Relaxed structures from a DFT study of these cases:
- the reaction Al(OiPr)2* + F* + iPrOH(g) → Al(OiPr)3* + HF(g) at a top Al atom (originally bonded to 5 F) on α-AlF3(01-12) at its fivefold site
- the reaction Al(OiPr)3* → Al vacancy + Al(OiPr)3(g) at a top Al atom (originally bonded to 5 F) on α-AlF3(01-12) at its fivefold site
- the reaction Al* + 3 F* → Al vacancy + AlF3(g) at a top Al atom (originally bonded to 5 F) on α-AlF3(01-12) at its fivefold site
- the reaction Al* + 3 F* + 3 iPrOH(g) → Al vacancy + Al(OiPr)3(g) + 3 HF(g) at a top Al atom (originally bonded to 5 F) on α-AlF3(01-12) at its fivefold site
- the vacancy left by removing a top Al atom (originally bonded to 5 F) and 3 F on α-AlF3(01-12) at its fivefold site
- the etch reaction AlF3(s) + 3 iPrOH(g) → Al(OiPr)3(g) + 3 HF(g) of bulk AlF3 (R-3c)
- a top Al atom (originally bonded to 5 F) carrying 2 OiPr (the surface has 2 F fewer) on α-AlF3(01-12) at its fivefold site
- a top Al atom (originally bonded to 5 F) carrying 3 OiPr (the surface has 3 F fewer) on α-AlF3(01-12) at its fivefold site

They can include metastable forms and reference structures, such as a clean host or a free molecule. Learned potentials proposed many of the starting structures, and made any amorphous part.

A slab (Al48C9F141H21O3), relaxed in r2SCAN+rVV10 with the first 56 atoms held:
222
Lattice="13.872 0 0 0.5614 13.8607 0 0 0 30" pbc="T T F"
F 6.68 0.451 6
F 13.616 0.451 6.001
F 3.353 3.916 6
F 10.285 3.914 6.001
F 6.958 7.379 6.001
F 13.898 7.383 6
F 3.633 10.847 6
F 10.57 10.849 6
F 1.965 0.369 7.363
F 8.901 0.369 7.363
F 3.991 1.794 7.396
F 10.927 1.794 7.397
F 5.574 3.834 7.363
F 12.509 3.834 7.362
F 0.663 5.26 7.395
F 7.6 5.259 7.396
F 2.246 7.3 7.363
F 9.181 7.299 7.362
F 4.272 8.725 7.396
F 11.207 8.725 7.395
F 5.854 10.765 7.363
F 12.791 10.765 7.363
F 0.944 12.19 7.396
F 7.88 12.19 7.396
Al 0.153 0.141 7.579
Al 7.089 0.141 7.579
Al 3.762 3.606 7.579
Al 10.697 3.606 7.58
Al 0.434 7.072 7.579
Al 7.37 7.071 7.579
Al 4.042 10.536 7.579
Al 10.978 10.537 7.579
Al 3.605 0.18 7.966
Al 10.541 0.18 7.967
Al 0.277 3.646 7.966
Al 7.214 3.645 7.967
Al 3.886 7.111 7.966
Al 10.822 7.111 7.965
Al 0.559 10.576 7.966
Al 7.494 10.576 7.966
F 6.93 1.913 8.076
F 13.866 1.913 8.076
F 2.002 3.298 8.083
F 8.938 3.297 8.086
F 3.603 5.378 8.076
F 10.539 5.378 8.075
F 5.611 6.763 8.085
F 12.546 6.763 8.082
F 7.211 8.843 8.075
F 14.147 8.843 8.077
F 2.283 10.227 8.084
F 9.219 10.228 8.083
F 3.883 12.308 8.076
F 10.819 12.308 8.077
F 5.891 13.693 8.084
F 12.827 13.693 8.084
F 11.068 3.352 9.438
F 0.816 6.803 9.414
F 7.732 6.823 9.449
F 4.422 10.267 9.418
F 11.358 10.287 9.436
F 1.097 13.732 9.423
F 8.037 13.712 9.417
F 4.092 3.367 9.503
F 3.299 0.596 9.621
F 10.204 0.588 9.604
F 6.84 4.077 9.59
F 13.894 4.088 9.613
F 3.585 7.513 9.62
F 10.508 7.578 9.601
F 7.191 10.997 9.62
F 14.11 11.004 9.616
F 7.612 1.994 10.818
F 9.046 4.074 10.756
F 11.245 5.509 10.818
F 5.469 0.585 10.878
F 12.396 0.584 10.872
F 0.681 2.013 10.908
F 5.74 7.523 10.926
F 12.683 7.562 10.852
F 0.949 8.953 10.879
F 7.884 8.95 10.906
F 2.405 11.001 10.871
F 9.356 11 10.912
F 4.558 12.4 10.872
F 11.494 12.421 10.933
F 4.264 5.461 10.978
Al 0.283 0.274 11.132
Al 7.216 0.272 11.124
F 2.127 4.048 11.076
Al 0.547 7.208 11.12
Al 4.16 10.666 11.132
Al 10.785 3.786 11.222
Al 7.497 7.203 11.205
Al 11.1 10.668 11.155
Al 10.671 0.309 11.308
Al 3.903 3.725 11.294
Al 7.379 3.742 11.266
Al 0.38 3.752 11.34
Al 10.964 7.197 11.316
Al 0.7 10.674 11.344
Al 3.757 0.263 11.357
Al 4.02 7.205 11.353
Al 7.629 10.669 11.355
F 10.407 2.023 11.587
F 5.654 3.387 11.641
F 12.536 3.393 11.555
F 7.107 5.482 11.606
F 14.017 5.517 11.618
F 2.253 6.894 11.597
F 9.229 6.88 11.596
F 3.757 8.98 11.592
F 10.726 8.978 11.636
F 5.873 10.358 11.621
F 12.819 10.36 11.628
F 7.388 12.441 11.616
F 14.323 12.435 11.624
F 2.555 13.8 11.615
F 9.494 13.807 11.631
F 3.509 2.003 11.658
F 10.486 4.187 12.842
F 13.821 0.717 12.879
F 6.934 0.76 12.877
F 7.254 7.665 12.937
F 14.124 7.669 12.866
F 3.83 11.132 12.871
F 10.82 11.146 12.931
F 7.893 3.353 12.954
F 11.417 6.952 13.025
F 11.083 0.09 13.081
F 0.598 3.479 13.124
F 3.699 4.092 13.071
F 4.351 6.982 13.06
F 1.085 10.394 13.078
F 8.02 10.427 13.074
F 4.748 13.803 13.066
F 7.931 5.575 14.103
F 2.135 0.622 14.311
F 9.405 7.699 14.308
F 4.289 2.079 14.363
F 5.9 4.151 14.437
F 4.535 9.086 14.405
F 5.99 11.046 14.445
F 12.942 11.044 14.411
F 8.086 12.537 14.405
Al 0.42 0.378 14.503
Al 7.302 0.425 14.522
F 9.073 0.477 14.545
F 0.997 5.585 14.457
Al 0.661 7.319 14.498
F 2.379 7.613 14.475
F 11.526 9.046 14.543
Al 4.249 10.807 14.513
F 1.258 12.505 14.453
Al 7.605 3.899 14.604
Al 11.215 10.773 14.568
Al 7.668 7.299 14.672
Al 10.863 0.271 14.827
Al 11.105 7.267 14.793
Al 3.888 0.409 14.892
Al 0.651 3.797 14.86
Al 4.12 3.814 14.886
Al 4.174 7.313 14.882
Al 0.841 10.758 14.906
Al 7.742 10.78 14.894
F 5.937 6.971 14.955
F 12.892 6.955 15.036
F 12.645 0.006 15.063
F 0.275 2.003 15.149
F 7.351 2.129 15.069
F 3.806 5.576 15.072
F 10.492 5.583 15.085
F 0.469 8.967 15.124
F 7.43 9.028 15.107
F 2.626 10.468 15.124
F 9.575 10.511 15.089
F 4.133 12.451 15.112
F 5.712 0.165 15.179
F 2.312 3.528 15.208
F 11.124 12.438 15.291
F 10.878 1.618 15.773
F 13.331 4.254 15.904
F 8.613 4.144 15.978
O 8.105 6.738 16.374
F 3.461 0.724 16.467
F 4.583 3.552 16.473
F 3.98 7.758 16.489
F 0.493 11.144 16.496
F 7.551 11.197 16.506
Al 9.638 5.802 16.649
O 10.749 7.349 16.576
H 12.184 9.774 16.854
H 6.426 7.711 17.082
H 5.96 5.289 17.198
H 13.483 7.744 17.35
H 10.434 9.883 17.314
C 7.187 7.054 17.501
C 11.414 9.48 17.579
H 11.654 3.115 17.655
C 11.36 7.969 17.734
C 6.538 5.778 17.982
H 12.678 6.279 17.974
C 12.721 7.367 18.034
O 10.047 5.165 18.147
H 8.413 8.695 18.174
H 9.259 3.267 18.315
H 7.288 5.08 18.362
H 11.719 9.936 18.522
H 10.696 7.731 18.566
C 7.938 7.8 18.579
C 11.367 3.243 18.698
C 10.007 3.908 18.805
H 5.846 6.007 18.794
H 13.028 7.647 19.043
H 8.683 7.159 19.054
H 11.356 2.261 19.178
H 12.121 3.859 19.195
H 7.228 8.117 19.346
C 9.595 4.134 20.249
H 8.616 4.613 20.307
H 10.324 4.782 20.742
H 9.548 3.189 20.793

A slab (Al48C9F141H21O3), relaxed in r2SCAN+rVV10 with the first 56 atoms held:
222
Lattice="13.872 0 0 0.5614 13.8607 0 0 0 30" pbc="T T F"
F 6.68 0.451 6
F 13.616 0.451 6.001
F 3.353 3.916 6
F 10.285 3.914 6.001
F 6.958 7.379 6.001
F 13.898 7.383 6
F 3.633 10.847 6
F 10.57 10.849 6
F 1.965 0.369 7.363
F 8.901 0.369 7.363
F 3.991 1.794 7.396
F 10.927 1.794 7.397
F 5.574 3.834 7.363
F 12.509 3.834 7.362
F 0.663 5.26 7.395
F 7.6 5.259 7.396
F 2.246 7.3 7.363
F 9.181 7.299 7.362
F 4.272 8.725 7.396
F 11.207 8.725 7.395
F 5.854 10.765 7.363
F 12.791 10.765 7.363
F 0.944 12.19 7.396
F 7.88 12.19 7.396
Al 0.153 0.141 7.579
Al 7.089 0.141 7.579
Al 3.762 3.606 7.579
Al 10.697 3.606 7.58
Al 0.434 7.072 7.579
Al 7.37 7.071 7.579
Al 4.042 10.536 7.579
Al 10.978 10.537 7.579
Al 3.605 0.18 7.966
Al 10.541 0.18 7.967
Al 0.277 3.646 7.966
Al 7.214 3.645 7.967
Al 3.886 7.111 7.966
Al 10.822 7.111 7.965
Al 0.559 10.576 7.966
Al 7.494 10.576 7.966
F 6.93 1.913 8.076
F 13.866 1.913 8.076
F 2.002 3.298 8.083
F 8.938 3.297 8.086
F 3.603 5.378 8.076
F 10.539 5.378 8.075
F 5.611 6.763 8.085
F 12.546 6.763 8.082
F 7.211 8.843 8.075
F 14.147 8.843 8.077
F 2.283 10.227 8.084
F 9.219 10.228 8.083
F 3.883 12.308 8.076
F 10.819 12.308 8.077
F 5.891 13.693 8.084
F 12.827 13.693 8.084
F 11.067 3.348 9.446
F 0.812 6.803 9.415
F 7.73 6.819 9.446
F 4.422 10.269 9.416
F 11.359 10.269 9.424
F 1.104 13.734 9.425
F 8.037 13.718 9.415
F 4.092 3.369 9.511
F 3.301 0.599 9.623
F 10.192 0.614 9.592
F 6.86 4.068 9.602
F 13.908 4.082 9.618
F 3.581 7.515 9.618
F 10.508 7.573 9.603
F 7.18 11.004 9.613
F 14.108 11.007 9.613
F 7.625 1.998 10.842
F 9.055 4.064 10.778
F 11.249 5.508 10.822
F 5.472 0.592 10.886
F 12.4 0.578 10.851
F 0.686 2.011 10.925
F 5.735 7.522 10.923
F 12.679 7.562 10.858
F 0.944 8.954 10.878
F 7.875 8.951 10.891
F 2.402 11.004 10.862
F 9.351 10.996 10.89
F 4.558 12.407 10.872
F 11.486 12.408 10.861
F 4.264 5.464 10.981
Al 0.283 0.273 11.136
Al 7.22 0.275 11.122
F 2.133 4.048 11.102
Al 0.541 7.208 11.121
Al 4.156 10.672 11.128
Al 11.096 10.664 11.137
Al 10.794 3.78 11.239
Al 7.495 7.202 11.196
Al 10.673 0.294 11.27
Al 3.914 3.728 11.305
Al 7.392 3.744 11.3
Al 4.013 7.209 11.349
Al 10.961 7.193 11.323
Al 0.697 10.675 11.34
Al 7.625 10.672 11.339
Al 3.759 0.269 11.36
Al 0.385 3.752 11.352
F 10.429 2.002 11.617
F 5.663 3.387 11.65
F 12.544 3.39 11.558
F 7.112 5.488 11.619
F 14.016 5.517 11.622
F 2.247 6.897 11.593
F 9.225 6.882 11.595
F 3.754 8.985 11.587
F 10.722 8.978 11.631
F 5.869 10.363 11.617
F 12.816 10.364 11.62
F 7.385 12.444 11.606
F 14.322 12.436 11.624
F 2.555 13.804 11.625
F 9.498 13.796 11.616
F 3.513 2.007 11.667
F 10.501 4.209 12.85
F 13.798 0.709 12.891
F 6.962 0.766 12.877
F 7.248 7.667 12.925
F 14.113 7.67 12.869
F 3.815 11.146 12.862
F 10.818 11.155 12.907
F 7.899 3.403 13.005
F 11.401 6.961 13.041
F 8.029 10.428 13.05
F 11.645 13.802 13.003
F 0.594 3.482 13.143
F 3.735 4.097 13.086
F 4.328 6.99 13.056
F 1.086 10.394 13.072
F 4.752 13.813 13.072
F 7.974 5.601 14.195
F 2.138 0.633 14.32
F 9.388 7.737 14.306
F 8.103 12.55 14.326
F 4.319 2.087 14.388
F 4.53 9.104 14.393
F 5.984 11.082 14.401
F 12.945 11.054 14.392
F 1.258 12.513 14.439
Al 0.419 0.385 14.512
Al 7.302 0.423 14.523
F 5.937 4.186 14.493
F 0.975 5.59 14.466
Al 0.642 7.326 14.504
F 2.363 7.617 14.474
F 11.518 9.066 14.536
Al 4.245 10.823 14.5
Al 11.216 10.795 14.548
Al 10.908 0.292 14.697
F 9.08 0.47 14.709
Al 7.657 3.926 14.699
Al 7.643 7.348 14.66
Al 11.081 7.292 14.81
Al 3.894 0.416 14.896
Al 0.666 3.799 14.881
Al 4.156 3.831 14.905
F 5.915 6.995 14.922
Al 4.156 7.327 14.874
Al 0.84 10.766 14.897
Al 7.738 10.817 14.852
F 11.074 1.906 14.989
F 7.3 2.128 15.042
F 3.806 5.588 15.085
F 10.469 5.626 15.14
F 12.876 6.973 15.058
F 0.462 8.977 15.127
F 7.4 9.08 15.067
F 2.622 10.477 15.118
F 9.573 10.549 15.071
F 4.125 12.46 15.116
F 13.212 13.853 15.121
F 5.72 0.138 15.184
F 0.285 2.003 15.168
F 2.333 3.535 15.206
F 11.149 12.473 15.255
F 13.396 4.249 15.986
O 8.681 4.145 16.174
H 9.02 2.13 16.356
O 8.021 6.866 16.381
F 3.478 0.729 16.476
F 4.6 3.571 16.502
F 3.963 7.789 16.477
F 0.49 11.165 16.485
F 7.544 11.271 16.455
O 10.705 7.398 16.584
Al 9.497 5.871 16.667
H 11.152 3.46 16.821
H 12.235 9.769 16.82
H 6.355 7.938 16.947
C 9.042 2.974 17.034
H 10.485 9.979 17.246
H 5.945 5.514 17.383
H 13.416 7.674 17.413
C 7.108 7.343 17.458
C 11.439 9.535 17.538
C 10.462 3.066 17.568
H 6.986 2.78 17.704
C 11.3 8.034 17.737
H 10.801 2.051 17.791
H 8.354 9.047 17.899
C 7.999 2.804 18.113
C 6.432 6.164 18.113
H 12.529 6.295 18.101
C 12.621 7.381 18.103
F 9.668 5.619 18.304
C 7.85 8.235 18.424
H 10.524 3.649 18.482
H 11.748 10.003 18.474
H 8.178 1.864 18.641
H 10.599 7.862 18.554
H 7.145 5.583 18.697
H 8.068 3.613 18.838
H 5.655 6.533 18.784
H 8.565 7.665 19.018
H 12.925 7.699 19.102
H 7.125 8.685 19.105

A slab (Al48C9F141H21O3), relaxed in r2SCAN+rVV10 with the first 56 atoms held:
222
Lattice="13.872 0 0 0.5614 13.8607 0 0 0 30" pbc="T T F"
F 6.68 0.451 6
F 13.616 0.451 6.001
F 3.353 3.916 6
F 10.285 3.914 6.001
F 6.958 7.379 6.001
F 13.898 7.383 6
F 3.633 10.847 6
F 10.57 10.849 6
F 1.965 0.369 7.363
F 8.901 0.369 7.363
F 3.991 1.794 7.396
F 10.927 1.794 7.397
F 5.574 3.834 7.363
F 12.509 3.834 7.362
F 0.663 5.26 7.395
F 7.6 5.259 7.396
F 2.246 7.3 7.363
F 9.181 7.299 7.362
F 4.272 8.725 7.396
F 11.207 8.725 7.395
F 5.854 10.765 7.363
F 12.791 10.765 7.363
F 0.944 12.19 7.396
F 7.88 12.19 7.396
Al 0.153 0.141 7.579
Al 7.089 0.141 7.579
Al 3.762 3.606 7.579
Al 10.697 3.606 7.58
Al 0.434 7.072 7.579
Al 7.37 7.071 7.579
Al 4.042 10.536 7.579
Al 10.978 10.537 7.579
Al 3.605 0.18 7.966
Al 10.541 0.18 7.967
Al 0.277 3.646 7.966
Al 7.214 3.645 7.967
Al 3.886 7.111 7.966
Al 10.822 7.111 7.965
Al 0.559 10.576 7.966
Al 7.494 10.576 7.966
F 6.93 1.913 8.076
F 13.866 1.913 8.076
F 2.002 3.298 8.083
F 8.938 3.297 8.086
F 3.603 5.378 8.076
F 10.539 5.378 8.075
F 5.611 6.763 8.085
F 12.546 6.763 8.082
F 7.211 8.843 8.075
F 14.147 8.843 8.077
F 2.283 10.227 8.084
F 9.219 10.228 8.083
F 3.883 12.308 8.076
F 10.819 12.308 8.077
F 5.891 13.693 8.084
F 12.827 13.693 8.084
F 11.07 3.353 9.436
F 0.82 6.803 9.414
F 4.423 10.266 9.419
F 11.36 10.287 9.433
F 1.096 13.732 9.423
F 8.038 13.71 9.415
F 4.091 3.367 9.501
F 7.731 6.828 9.459
F 3.296 0.596 9.62
F 10.204 0.586 9.604
F 6.836 4.081 9.588
F 13.891 4.09 9.611
F 3.588 7.513 9.621
F 10.504 7.579 9.601
F 7.189 10.991 9.621
F 14.11 11.005 9.616
F 9.044 4.076 10.748
F 7.61 1.995 10.811
F 11.246 5.513 10.82
F 12.683 7.563 10.842
F 5.467 0.585 10.874
F 12.394 0.585 10.874
F 0.679 2.014 10.906
F 5.744 7.526 10.93
F 7.885 8.95 10.926
F 0.95 8.955 10.879
F 2.406 11.001 10.871
F 9.355 11.001 10.902
F 4.557 12.4 10.871
F 11.493 12.423 10.938
F 4.264 5.462 10.978
Al 0.282 0.275 11.131
Al 7.215 0.273 11.121
F 2.125 4.049 11.069
Al 0.548 7.209 11.118
Al 4.16 10.666 11.133
Al 11.099 10.67 11.147
Al 10.784 3.788 11.217
Al 7.497 7.203 11.226
Al 10.669 0.312 11.31
Al 3.901 3.726 11.292
Al 7.378 3.742 11.259
Al 0.379 3.753 11.337
Al 10.965 7.201 11.313
Al 0.701 10.676 11.344
Al 3.756 0.263 11.355
Al 4.025 7.206 11.355
Al 7.63 10.671 11.358
F 10.404 2.026 11.582
F 5.652 3.387 11.638
F 12.535 3.396 11.554
F 7.109 5.48 11.611
F 14.018 5.519 11.617
F 2.256 6.897 11.602
F 9.233 6.882 11.608
F 3.76 8.98 11.595
F 10.726 8.981 11.631
F 5.874 10.361 11.625
F 12.817 10.362 11.627
F 7.387 12.442 11.614
F 14.323 12.436 11.624
F 2.554 13.8 11.614
F 9.492 13.809 11.63
F 3.506 2.003 11.655
F 10.481 4.189 12.835
F 13.82 0.72 12.877
F 6.931 0.761 12.872
F 7.893 3.352 12.945
F 14.105 7.67 12.86
F 3.827 11.134 12.872
F 10.803 11.137 12.923
F 11.428 6.977 13.026
F 7.249 7.651 12.966
F 11.073 0.105 13.088
F 0.599 3.484 13.121
F 3.688 4.091 13.066
F 4.387 6.983 13.06
F 1.086 10.396 13.078
F 8.033 10.434 13.077
F 4.748 13.802 13.062
F 7.898 5.577 14.125
F 2.134 0.62 14.304
F 9.404 7.676 14.333
F 4.286 2.079 14.355
F 5.886 4.151 14.42
F 2.381 7.619 14.39
F 4.533 9.092 14.417
F 5.992 11.045 14.44
F 12.936 11.038 14.386
F 8.095 12.541 14.393
Al 0.418 0.382 14.502
Al 7.296 0.425 14.518
F 1.001 5.59 14.466
Al 0.667 7.326 14.487
Al 4.248 10.813 14.514
F 1.249 12.508 14.462
F 9.068 0.493 14.555
Al 7.589 3.89 14.588
F 11.515 9.055 14.632
Al 11.211 10.783 14.554
Al 7.661 7.293 14.726
Al 10.858 0.284 14.837
Al 11.107 7.245 14.791
Al 3.886 0.411 14.887
Al 0.65 3.801 14.857
Al 4.117 3.813 14.882
Al 4.156 7.32 14.872
Al 0.835 10.758 14.908
Al 7.747 10.789 14.894
F 10.521 5.549 15.046
F 5.925 7.014 15.033
F 12.905 6.969 15.05
F 12.641 0.021 15.058
F 0.279 2.007 15.149
F 7.317 2.127 15.06
F 3.806 5.578 15.059
F 0.487 8.965 15.127
F 7.46 9.036 15.104
F 2.622 10.48 15.131
F 9.586 10.528 15.123
F 4.133 12.455 15.114
F 5.707 0.155 15.174
F 2.31 3.532 15.209
F 11.131 12.444 15.282
F 10.87 1.601 15.824
F 8.654 4.091 15.917
F 13.318 4.257 15.888
O 8.152 6.68 16.407
F 3.454 0.738 16.459
F 4.581 3.548 16.467
F 3.85 7.754 16.465
F 0.452 11.141 16.489
F 7.542 11.226 16.499
Al 9.691 5.727 16.625
O 10.787 7.272 16.576
H 12.144 8.739 17.021
H 5.612 5.788 17.164
H 5.981 8.344 17.217
C 11.526 8.02 17.575
H 6.904 4.722 17.749
H 13.058 6.501 17.69
C 7.438 6.822 17.713
H 7.567 8.987 17.707
H 11.944 3.197 17.801
H 9.474 3.018 17.946
C 6.437 5.701 17.868
C 6.838 8.197 17.873
H 9.901 9.423 17.861
O 10.035 4.998 18.097
C 12.44 7.102 18.36
H 8.227 6.692 18.46
C 10.554 8.779 18.453
C 10.015 3.682 18.633
C 11.441 3.178 18.767
H 6.009 5.738 18.872
H 6.472 8.284 18.898
H 11.854 6.419 18.973
H 13.093 7.696 19.002
H 9.935 8.081 19.021
H 11.452 2.153 19.145
H 11.1 9.399 19.166
H 11.997 3.809 19.465
H 8.266 4.078 19.841
C 9.287 3.713 19.965
H 9.243 2.716 20.407
H 9.808 4.376 20.659
